{"compound": "Lu4InGaN6", "space_group": "P2/m", "method": "r²SCAN", "remark": "doubtful", "harmonic average of the effective mass of holes over crystal directions [m₀]": 0.585}
{"compound": "rhombohedral NaBrCl2", "space_group": "R-3m", "method": "LDA", "harmonic average of the effective mass of holes over crystal directions [m₀]": 1.373}
{"compound": "SrHN", "space_group": "Cmcm", "method": "r²SCAN", "harmonic average of the effective mass of holes over crystal directions [m₀]": 0.611}
{"compound": "tetragonal CuCd2GaTe4", "space_group": "I-4", "method": "OFR2", "harmonic average of the effective mass of holes over crystal directions [m₀]": 0.154}
{"compound": "InGaB2N4", "space_group": "I-42m", "method": "r²SCAN", "harmonic average of the effective mass of holes over crystal directions [m₀]": 0.484}
{"compound": "monoclinic YBiS2Se", "space_group": "P2/m", "method": "MGGAC", "remark": "doubtful", "harmonic average of the effective mass of holes over crystal directions [m₀]": 1.255}
{"compound": "tetragonal NaAu2Cl3", "space_group": "I4/mmm", "method": "PBEsol", "harmonic average of the effective mass of holes over crystal directions [m₀]": 0.831, "G_Hill [GPa]": 6.63, "VRH-averaged elastic modulus E [GPa]": 18.20, "second-order elastic constant C11 [GPa]": 14.51, "second-order elastic constant C12 [GPa]": 12.31}
{"compound": "monoclinic SnPtS3Se", "space_group": "C2/m", "method": "r²SCAN", "harmonic average of the effective mass of holes over crystal directions [m₀]": 0.780}